Simulation summary

1. rearranged configuration of a-Si$_3$N$_4$ with surface NH$_2$ and NH after HCl adsorption at 6.9 molecules/nm², 1.16 nm² supercell: HSE06//r2SCAN+rVV10 (remark: a rebuilt layer, which a real surface needn't reach; one patch of a glass that a learned potential made) vacuum level shift relative to the unmodified surface, referenced to the electrostatic potential deep in the slab 0.79 eV
2. HBr-modified wurtzite ZnO(10$\bar{1}$0) (3.0 molecules/nm² adsorbed on the clean surface), 1.34 nm² supercell: r2SCAN+rVV10 vacuum level shift relative to the unmodified surface, referenced to the electrostatic potential deep in the slab 0.39 eV
3. initially bare α-Al2O3(0001), after replacing 7.3 O per nm² by 2 F each, 1.37 nm² cell: r2SCAN+rVV10 (remark: a rebuilt layer, which a real surface needn't reach) vacuum level shift relative to the unmodified surface, referenced to the electrostatic potential deep in the slab 2.69 eV
4. hydroxylated m-HfO$_2$($\bar{1}$11) (2.3 terminal and 2.3 bridging OH nm⁻²) after exchange of 1.5 OH nm⁻² for Br, 1.31 nm² supercell: HSE06//r2SCAN+rVV10 vacuum level shift relative to the unmodified surface, referenced to the electrostatic potential deep in the slab 0.20 eV
5. hydroxylated β-Ga2O3(010), with 5.8 terminal OH and 5.8 bridging OH per nm², after replacing 2.9 OH per nm² by F, 1.37 nm² cell: RPBE//r2SCAN+rVV10 vacuum level shift relative to the unmodified surface, referenced to the electrostatic potential deep in the slab 0.74 eV
6. initially clean MgO(100) with 2.8 nm⁻² of O replaced, each by 2 Cl, 1.41 nm² supercell: rev-vdW-DF2//r2SCAN+rVV10 (remark: a rebuilt layer, which a real surface needn't reach) vacuum level shift relative to the unmodified surface, referenced to the electrostatic potential deep in the slab 2.23 eV
7. initially bare Si0.5Ge0.5(100), with buckled dimers (p(2×2)), after adsorbing 4.9 Br per nm², 1.23 nm² supercell: rev-vdW-DF2//r2SCAN+rVV10 (remark: one random arrangement of the alloy; r2SCAN+rVV10 missed its lab check on level shifts) vacuum level shift relative to the unmodified surface, referenced to the electrostatic potential deep in the slab 0.70 eV
8. rearranged OH-terminated amorphous SiO$_2$ after adsorption of 1.4 HF/nm², 1.45 nm² supercell: r2SCAN+rVV10 (remark: a rebuilt layer, which a real surface needn't reach; one patch of a glass that a learned potential made) vacuum level shift relative to the unmodified surface, referenced to the electrostatic potential deep in the slab 0.24 eV
9. initially bare Si(100), with buckled dimers (p(2×2)), after adsorbing 5.1 HBr per nm², 1.18 nm² cell: rev-vdW-DF2//r2SCAN+rVV10 (remark: a rebuilt layer, which a real surface needn't reach; r2SCAN+rVV10 missed its lab check on level shifts) vacuum level shift relative to the unmodified surface, referenced to the electrostatic potential deep in the slab 0.33 eV
10. initially clean AlN(10$\bar{1}$0) with 6.5 nm⁻² of N replaced, each by 3 F, 0.93 nm² supercell: RPBE//r2SCAN+rVV10 (remark: a rebuilt layer, which a real surface needn't reach) vacuum level shift relative to the unmodified surface, referenced to the electrostatic potential deep in the slab 1.94 eV
11. 4H-SiC(0001), with one H on each top Si atom, after adsorbing 1.0 HCl per nm², 0.98 nm² supercell: rev-vdW-DF2//r2SCAN+rVV10 (remark: a rebuilt layer, which a real surface needn't reach; on the hexagonally stacked one of this polytype's two terraces; r2SCAN+rVV10 missed its lab check on level shifts) vacuum level shift relative to the unmodified surface, referenced to the electrostatic potential deep in the slab 0.07 eV
12. hydroxylated rutile SnO2(110), with 4.7 terminal OH and 4.7 bridging OH per nm², after adsorbing 0.8 HCl per nm², 1.29 nm² supercell: rev-vdW-DF2//r2SCAN+rVV10 (remark: sensitive to the slab's thickness) vacuum level shift relative to the unmodified surface, referenced to the electrostatic potential deep in the slab 0.03 eV
13. GaN(0001) with 75% of the surface Ga atoms terminated by OH and 25% by H$_2$O, after replacement of 5.7 OH/nm² with F, 1.05 nm² supercell: HSE06//r2SCAN+rVV10 (remark: the polar slab has an unscreened field; the starting surface has a lower form) vacuum level shift relative to the unmodified surface, referenced to the electrostatic potential deep in the slab 1.08 eV
14. pristine rutile TiO$_2$(110) after substitution of 2 F for each of 5.2 O/nm², 1.15 nm² supercell: r2SCAN+rVV10 (remark: sensitive to the slab's thickness) vacuum level shift relative to the unmodified surface, referenced to the electrostatic potential deep in the slab 1.73 eV
15. Ge(111) with one H on every top Ge atom after H→I exchange of 7.2 per nm², 1.25 nm² supercell: RPBE//r2SCAN+rVV10 (remark: r2SCAN+rVV10 missed its lab check on level shifts) vacuum level shift relative to the unmodified surface, referenced to the electrostatic potential deep in the slab 0.64 eV
16. a rearranged form of fluorinated monoclinic ZrO2(-111), with F, after replacing 2.3 O per nm² by 2 F each, 1.33 nm² cell: r2SCAN+rVV10 (remark: a rebuilt layer, which a real surface needn't reach) vacuum level shift relative to the unmodified surface, referenced to the electrostatic potential deep in the slab -0.31 eV
17. initially bare GaAs(110), after adsorbing 4.4 HF per nm², 1.35 nm² cell: r2SCAN+rVV10 (remark: this method missed its lab check on level shifts) vacuum level shift relative to the unmodified surface, referenced to the electrostatic potential deep in the slab 1.02 eV